Calculated properties

PBE+D3 predicts that 3C-SiC has a formation energy of -0.3 eV/atom. In experiments on it, the formation enthalpy is -65.3 kJ/mol (β, cubic, 298 K).

LDA predicts that ferroelectric NaNO2 (-1.2% (100) biaxial strain) has an energy relative to the unstrained cell of 0.966 meV/atom and a mean in-plane stress, positive in tension of -0.991 GPa.